Calculated properties

AlN(10-10), with one OH on each top Al and one H on each top N, Br atom (no bond to the surface; accepting 2 H bonds from N, accepting 2 H bonds from O) of reacted HBr (split into Br (with no bond to the surface) and H (on O)), coverage 1.08 per nm² by HSE06 ΔSCF on r2SCAN+rVV10 geometries (remark: its lab check passed, but had no case like this; the surface is metastable, as it has a lower form; other products may be lower) → core-level Br 3d5/2 binding energy (from the vacuum level of the adsorbate-free surface, calibrated to one measured line) 72.88 eV
hydroxylated monoclinic ZrO2(-111), with 4.5 bridging OH per nm², Br atom (bonded to Hf; one of 2 alike) of intact adsorbed HfBr4, coverage 0.75 per nm² by PBEsol ΔSCF on r2SCAN+rVV10 geometries (remark: its lab check passed, but had no case like this; a bond of the surface opens) → core-level Br 3d5/2 binding energy (from the vacuum level of the adsorbate-free surface, calibrated to one measured line) 73.24 eV